First-principles data

Formula & Case & Method & Remark & Result \\
\hline
B–Cs pair (neutral atoms, isolated) & zero of energy at infinitely separated atoms, lowest electronic state obtained & scalar-relativistic LDA & not checked against measurements & potential energy of interaction with the atoms 0.6 Å apart 358.4 eV; potential energy of interaction with the atoms 0.7 Å apart 220.2 eV; potential energy of interaction with the atoms 0.8 Å apart 143.3 eV; potential energy of interaction with the atoms 0.9 Å apart 96.39 eV; potential energy of interaction with the atoms 1 Å apart 65.09 eV; potential energy of interaction with the atoms 1.1 Å apart 43.39 eV \\
a-InGaZnO (In:Ga:Zn = 4:2:3) & nearest metal to an H on metal at an O vacancy holding one H (charge +1) & LAK on r2SCAN geometries & such values missed their lab check; a learned potential made the glass; some sites include a lasting rearrangement of the glass & mean absolute ⁶⁷Zn quadrupolar coupling constant C_Q over 4 sites where that atom is Zn 21.6 MHz; ⁶⁷Zn NMR quadrupolar coupling magnitude abs(C_Q), lowest of 4 Zn sites 16.8 MHz; maximum magnitude of the ⁶⁷Zn quadrupolar coupling constant C_Q over 4 sites where that atom is Zn 27.3 MHz; ⁶⁷Zn C_Q magnitude std. dev. (1σ, 4 Zn sites) 5.0 MHz; ⁷¹Ga nuclear quadrupole coupling constant C_Q (mean absolute value, 7 sites with Ga in that position) 20.8 MHz; smallest magnitude of the ⁷¹Ga quadrupole coupling constant C_Q over 7 sites where the metal is Ga 11.3 MHz \\
the gas-phase reaction Se(OSiMe3)2 → Se(OSiMe3) + OSiMe3 & - & a collision-limit estimate on ωB97M(2)//PBE0-D3(BJ) & not checked against measurements & upper bound on log10(k∞/s⁻¹) at 200 °C -13.3; upper bound on log10(k∞/s⁻¹) at 300 °C -7.5; upper bound on log10(k∞/s⁻¹) at 400 °C -3.3 \\
breaking of the Si-N bond by HF$_{2}$⁻(aq) in SiN_x modeled as the cluster Si(NH$_{2}$)$_{3}$-NHSi(NH$_{2}$)$_{3}$ & 3 additional explicit water molecules, 1 M etchant, associative mechanism & ωB97M-V/SMD//B3LYP-D4 & this method missed its lab check & electronic energy of the pre-reaction complex with respect to the separated reactants -69.1 kJ/mol; electronic energy of transition state 1 (silicon–fluorine bond formation) referenced to the infinitely separated reactants -51.4 kJ/mol; ΔE$_{el}$ (separated reactants → INT1 adduct) -113.0 kJ/mol; electronic energy change from the isolated reactants to transition state 2 (hydrogen transfer) -53.2 kJ/mol; INT2 (adduct) electronic energy relative to infinitely separated reactants -56.5 kJ/mol; electronic energy of the hydrogen-transfer transition state (TS3) referenced to the infinitely separated reactants -44.7 kJ/mol \\
gaseous TaF2(NH2) & name: amidodifluorotantalum & ωB97M-V without VV10//ωB97X-D3(BJ) & not checked against measurements & mean static electronic polarizability volume α′ 9.27 Å3 \\
dissociation of GeH(OH) into Ge(OH) and H in the gas phase & - & CCSD(T)//ωB97X-D3(BJ) & not checked against measurements & bond dissociation energy at 0 K 2.88 eV \\
polar orthorhombic (Pca21) HfO2 with V on 3.12% of the cation sites and N on 1.56% of the anion sites & stress-free, one quasi-random Hf31VO63N cell, uniform polarization reversal with the polar and spacer layers swapping roles & PBEsol & not checked against measurements & polarization reversal barrier 76.4 meV per formula unit; end-point energy difference of the switching path (final minus initial) at fixed dopant arrangement 8.8 meV per formula unit; spontaneous polarization P$_{s}$ (half the switched charge along c) 52.0 μC/cm² \\
atomic oxygen on clean a-InGaZnO$_{4}$ & at an adsorbate coverage of 0.86 per square nanometre & rev-vdW-DF2//r2SCAN+rVV10 & not checked against measurements; one small patch, and a learned potential made the glass; a bond of the surface opens & E$_{ad}$ (negative values indicate attraction to the surface) -2.78 eV; adsorption energy with respect to 1/2 O$_{2}$(g) 0.30 eV \\